DFT results

1. the reaction Ru(dmpd)2* + O* → Ru(dmpd)* + CH3C(CH2)CHC(CH3)CH2O* on Ru(10-11), dmpd: 2,4-dimethylpentadienyl: RPBE//rev-vdW-DF2 (remark: the path may rise further; a lower path, on which other bonds change too, may exist; only an estimate, as no saddle converged) energy barrier measured from the isolated adsorbed reactants 0.88 eV
2. surface reaction NH3(ads) + Cl(ads) → NH2(ads) + HCl(ads) on Ir(111) bearing 7.8 preadsorbed Cl per nm², supercell area of 1.03 nm²: RPBE//rev-vdW-DF2 (remark: the layer rearranges into a higher form than its reference, and a lower one may exist; the barrier may be too high, as the path starts above the reactants' lowest state; the search may have missed a lower arrangement of the layer) energy barrier measured from the isolated adsorbed reactants 1.26 eV, activation barrier for the back reaction starting from separately adsorbed products 0.29 eV
3. *ZrBr4 + *H → *ZrBr3 + *HBr on ZrAl3(110) (D0₂₃, Al-terminated): RPBE//rev-vdW-DF2 (remark: the path's real top is probably higher; only an estimate, as no saddle converged) energy barrier measured from the isolated adsorbed reactants 2.07 eV
4. reaction Rh(EtCp)(CO)2* + O* → Rh(EtCp)(CO)* + CO2* on Rh(111) precovered with 7.6 O per nm², supercell area of 1.57 nm²: r2SCAN+rVV10//rev-vdW-DF2 (remark: the same calculation in rev-vdW-DF2 missed its lab check on clean surfaces' barriers; the layer rearranges into a higher form than its reference, and a lower one may exist; the layer has a lower arrangement that the search missed; the search may have missed a lower arrangement of the layer; the slab's lower magnetic state isn't used) energy barrier measured from the isolated adsorbed reactants 1.05 eV
5. reaction Mo(CH2CHCH2)Cp(CO)2* + O* → Mo(CH2CHCH2)(CO)2* + cyclo[CH(O)CHCHCHCH]* on Mo(111): r2SCAN+rVV10//rev-vdW-DF2 (remark: the same calculation in rev-vdW-DF2 missed its lab check; the barrier may be far too high, as the path may not begin at the reactant's lowest pose; only an estimate, as no saddle converged) energy barrier measured from the isolated adsorbed reactants 2.14 eV
6. reaction CoCp(CO)2* + H* → Co(CO)2* + CpH* on Si-terminated CoSi2(111) precovered with 8.1 H per nm², supercell area of 1.49 nm²: r2SCAN+rVV10//rev-vdW-DF2 (remark: the same calculation in rev-vdW-DF2 missed its lab check on clean surfaces' barriers; the layer has a lower arrangement that the search missed; the saddle has no imaginary mode on a rigid slab; a lower path, on which other bonds change too, may exist; the barrier may be too low, as DFT didn't follow the whole path; a lower path may have been missed; DFT didn't follow the whole path) energy barrier measured from the isolated adsorbed reactants 2.53 eV
7. the reaction cyclo[C(O)CH2CH2CCHCH2CH2CH]* + O* → cyclo[C(O)CCH2CH2CHCCH2CH2]* + OH* on Pt(111): r2SCAN+rVV10//rev-vdW-DF2 (remark: the same calculation in rev-vdW-DF2 missed its lab check) energy barrier measured from the isolated adsorbed reactants 1.18 eV